First-principles data

With transition-state theory on r2SCAN+rVV10, we obtain for the reaction Hf(NMe2)4 → Hf(NMe2)3* + NMe2* (Hf(NMe2)4 = tetrakis(dimethylamido)hafnium) at a full inhibitor layer of pyridine (bound by pyridine → C5H4N* + ½ H2; 4.7 per nm²) on W(110) (clean surface) (1.48 nm² supercell, gas pressure 10 Pa) (remark: not checked against measurements; a higher saddle may lie on the way; an unconfirmed saddle; the inhibitors move aside, over an unknown barrier; with estimated vibrations) a log10 of the prefactor of the reaction from the adsorbed state in s⁻¹ (250 °C) of 8.2 and a log10 of the rate constant of the reaction from the adsorbed state in s⁻¹ (250 °C) of -20.8.

Calculations on COOH adsorbed on Ni-terminated δ-Ni2Si(100) (axes b < a < c) with rev-vdW-DF2 yield a net Bader charge on the adsorbate of -0.45 e, a work function change on adsorption (one adsorbate per 1.05 nm²) of -0.17 eV and a highest harmonic wavenumber of the adsorbate of 3468 cm-1.

Calculations on a C atom (bonded to 3 H and C; C-C 1.52 Å; one of 2 alike) of gaseous N,N'-diisopropyl-N'',N''-dimethylguanidine (Hguan) (isolated-molecule calculation) with PBEsol ΔSCF on r2SCAN+rVV10 geometries yield a core-level C 1s binding energy (from the vacuum level, calibrated to one measured line) of 289.92 eV and a core-level C 1s binding-energy shift (relative to C bonded to 4 H in gaseous CH4) of -0.92 eV.

Calculations on aqueous [SnCl(H2O)3]⁺ (seesaw, singlet) with B3LYP-D4/C-PCM with no outer waters yield a highest harmonic wavenumber of 3813 cm-1.

With spin-polarized r2SCAN+rVV10 on geometries relaxed without spin, we obtain for the WN/o-HfO2/WN stack in short circuit ((111)-oriented Pca2_1 film, W-terminated (0001) electrodes) (MFM stack with abrupt interfaces, single-domain FE of 6 cation layers, NiAs-type WN strained to the FE lattice, P counted from nonpolar cubic fluorite) (remark: the same calculation in HSE06 missed its lab check; the electrode is strained by up to 5.0%) an electron barrier (interface that the polarization points away from) of 1.61 eV, an electron barrier (interface that the polarization points toward) of 2.33 eV, a hole barrier (interface that the polarization points away from) of 3.34 eV and a hole barrier (interface that the polarization points toward) of 2.61 eV.

Calculations on Si_Hf at the 180° domain wall on (010) in polar orthorhombic HfO2 (space group Pca2_1) (same tetragonal distortion in both domains, no polar-layer offset, q = 0, defect at nonpolar parent coordinates (0, 0, 0), 53 Å² of DW per defect, DW motion without O leaving its cation tetrahedron) with r2SCAN+rVV10 (remark: not checked against measurements) yield a barrier for the same area of wall without the defect of 0.264 eV.

With r2SCAN-D4/SMD//B3LYP-D4, we obtain for H3PO4-facilitated water attack on cluster-modeled SiO2 (Si(OH)2F-OSi(OH)3) with Si-O bond rupture in an aqueous medium (3 added explicit waters, c(etchant) = 1 mol/L, associative path instead of the lowest path located) (remark: this method missed its lab check) a Gibbs energy barrier at 25 °C (largest rise from the reactants or any minimum reached first) of 46.1 kJ/mol.

With PBEsol ΔSCF on r2SCAN geometries, we obtain for the F(O)–F(O) complex in sinoite (disilicon dinitride oxide) (charge 0, atom: F with 1 Si at 1.75 Å, part of the defect) (remark: such values missed their lab check, which had only other elements) a core-level F 1s binding-energy shift (relative to F on O's site at charge +1) of -4.86 eV.

Calculations on a free-standing HfO2 slab (parent phase: monoclinic P21/c, orientation: (-111), cation layers: 5) (with 2 adsorbed H2O per face in a 44 Å² surface unit cell) with PBEsol on r2SCAN+rVV10 geometries (remark: the same calculation in r2SCAN+rVV10 missed its lab check) yield a surface energy (mean of both faces, relative to the crystal and free H2O at 0 K) of 0.2 J/m² and an energy change from the bare film (per H2O taken up, negative if favorable) of -1.370 eV.

Calculations on V(NMe2)4 adsorbed on hydroxylated α-Al2O3(0001), with 15.3 bridging OH per nm² (coverage 0.73 per nm², intact) with ωB97M-V//r2SCAN+rVV10 (remark: not checked against measurements) yield an adsorption energy (negative if bound) of -0.86 eV.

With r2SCAN + SOC + Boltzmann transport with a constant mean free path, we obtain for Lu5NiPb3 (P63/mcm) (r2SCAN structure) (remark: the same calculation in r2SCAN missed its lab check) an ordinary weak-field Hall coefficient at 295 K (negative if electron-like) (field along a) of -6.72 ×10⁻¹⁰ m³/C, an ordinary weak-field Hall coefficient at 295 K (negative if electron-like) (field along c) of -7.08 ×10⁻¹⁰ m³/C and an ordinary weak-field Hall coefficient at 295 K (negative if electron-like) (averaged over directions) of -6.84 ×10⁻¹⁰ m³/C.

With ωB97M-V/SMD//B3LYP-D4, we obtain for Si-C cleavage by F⁻(aq) in Si(OH)3-CH2SiH3 (cluster model for SiC or SiCO) (microsolvated by 4 extra waters, 1 mol/L etchant, associative route) (remark: this method missed its lab check) a gas-phase electronic part of the Gibbs energy barrier at 25 °C of -19.9 kJ/mol, a continuum solvation part of the Gibbs energy barrier at 25 °C of 93.8 kJ/mol, a zero-point part of the Gibbs energy barrier at 25 °C of 5.5 kJ/mol, a thermal enthalpy part of the Gibbs energy barrier at 25 °C of -2.4 kJ/mol and an entropic (-TΔS) part of the Gibbs energy barrier at 25 °C of 59.5 kJ/mol.

With r2SCAN, we obtain for F on C's site at the C core of the basal 30° Shockley partial in hexagonal silicon carbide (SiC) (P6_3mc, #186) (4H polytype, Burgers vector 1/3⟨1-100⟩, line along ⟨11-20⟩, glide plane (0001), core structure: glide set, with its core atoms paired along the line, one defect per 12.3 Å of line) a distance from F to its nearest atom (in the bulk, charge +1) of 1.79 Å and a Löwdin charge of F (in the bulk, charge +1) of -0.42 e.

With transition-state theory on HSE06-D3(BJ)//r2SCAN+rVV10, we obtain for the reaction N-H* + MoOF4 → N-MoOF3* + HF at a full inhibitor layer of acetic acid (bound by AcOH + NH2* → C2H3O2* + NH3; 4.3 per nm²) on amorphous Si3N4 with 4.3 NH2 and 4.3 NH per nm² (1.16 nm² cell, gas at 10 Pa) (remark: not checked against measurements; a structure isn't fully relaxed; from a constrained structure, not a true saddle; its edge-sharing tetrahedra may be unusually reactive; one patch of a glass that a learned potential made; the slab has a lower form; with estimated vibrations) a log10 of the net rate per site in s⁻¹, ignoring competing reactions (250 °C) of -1.0, a log10 of the net rate per site in s⁻¹, ignoring competing reactions (400 °C) of -0.5 and a log10 of the net rate per site in s⁻¹, ignoring competing reactions (550 °C) of -0.2.

Calculations on the reaction Ir(acac)* → Ir(acac)(g) at the added Ir atom (originally bonded to 3 Ir) on Ir(111) with an adatom (1.59 nm² slab cell) with rev-vdW-DF2//r2SCAN+rVV10 (remark: not checked against measurements) yield a desorption energy of the etch product of 5.28 eV.

With PBEsol ΔSCF on r2SCAN+rVV10 geometries, we obtain for a W atom (in F5W; bonded to 5 F, and to N of the surface) of the adsorbed product of the step N-H* + WF6 → N-WF5* + HF on (NH2 + H)/AlN(10-10) (one Al-NH2 bond per top Al, one N-H bond per top N) (areal coverage of 1.08 per square nanometer) (remark: its lab check passed, but had no case like this; its calibration, in a metal, may not carry over; the product may have lower forms; less sure, as electrons probably drifted into a level that the hole pulls down; functionals disagree widely; less sure for a transition metal in a compound) a core-level W 4f7/2 binding energy (from the vacuum level of the adsorbate-free surface, calibrated to one measured line) of 38.93 eV.

With r2SCAN+rVV10//rev-vdW-DF2, we obtain for MoO3* on Mo(321) (remark: the same calculation in rev-vdW-DF2 missed its lab check) an adsorption energy (negative if bound) of -7.98 eV and a formation energy (against Mo(s), H2O(g) and H2(g)) of -4.47 eV.

Calculations on diffusion of interstitial hydrogen in hexagonal lanthana (P-3m1, #164) (path: the lowest for long-range travel within one plane, charge +1) with r2SCAN (remark: a rival form or path lies close; not checked against measurements) yield a lowest principal value of the saddle's elastic dipole less the ground state's orientation average (positive if it expands the crystal) of -7.8 eV, a middle principal value of the saddle's elastic dipole less the ground state's orientation average (positive if it expands the crystal) of -4.2 eV and a highest principal value of the saddle's elastic dipole less the ground state's orientation average (positive if it expands the crystal) of 3.8 eV.

With ωB97M-V/C-PCM//B3LYP-D4, we obtain for the aqueous cleavage of the Si-N bond of Si(OH)3-NH2 (a cluster model of silicon nitride) by F⁻ with NH4⁺ (3 further explicit waters, etchant at 1 mol/L, its parts already together, associative path) (remark: this method missed its lab check; the change with temperature is unreliable; ωB97M-V's Si-N barriers are far below those from measured etch rates) a log10 of the Eyring rate per bond in s⁻¹ (80 °C, 1 mol/L of preassociated etchant) of 3.8.

With HSE06, we obtain for N on Si's site in zinc-blende SiGe (F-43m) (an ordered alloy, charge 0, spin 1/2, about Td symmetry, nucleus: N with 4 Ge at 2.11 to 2.13 Å, part of the defect, 2.11 Å from the atom with the most spin) an isotropic ¹⁴N hyperfine coupling a of 221 MHz, an axial ¹⁴N hyperfine coupling b (A∥ = a + 2b) of 0.00 MHz, a quadrupole coupling eQVzz/h of ¹⁴N of 0.00 MHz, a net spin on the atom (in its Voronoi cell) of 0.078 electrons, a net s spin on the atom (in its PAW sphere) of 0.066 electrons and a net p spin on the atom (in its PAW sphere) of -0.013 electrons.

With RPBE//r2SCAN+rVV10, we obtain for the reaction H2S → SH* + H* (dissociative adsorption) on Ru(0001), with a quarter layer of O in hcp hollows (2×2) (1.01 nm² cell) (remark: not checked against measurements) an adsorption energy before reaction (negative if bound) of -0.58 eV, a reaction energy (from the separated reactants to the product) of -0.25 eV and a reaction energy (from the separated reactants to the product, at the best site found) of -1.08 eV.

Calculations on Cd substituting for W in free-standing monolayer 2H-WSe2 with r2SCAN+rVV10 (remark: such values missed their lab check) yield a transition level above valence band (-1/-2) of 1.97 eV, a transition level below conduction band (-1/-2) of -0.26 eV and a transition level relative to the vacuum level (-1/-2) of -3.38 eV.

With PBEsol on r2SCAN geometries, we obtain for Cu on Ti's site in amorphous Ru50Ti50 (mean over sites) (remark: not checked against measurements; a learned potential made the glass; only 1 site gave a value; sites were chosen for an easy hop of the host's atom) a binding energy to a neighbouring Ti vacancy (positive if they attract) of 0.05 eV and a barrier to hop into a neighbouring Ti vacancy of 0.98 eV.

Calculations on the gas-phase dissociative ionization e⁻ + SbH2(NMe2) → SbH(NMe2)⁺ + H + 2 e⁻ with ωB97M-V//ωB97X-D3(BJ) (remark: not checked against measurements) yield a thermochemical threshold energy at 0 K of 9.44 eV.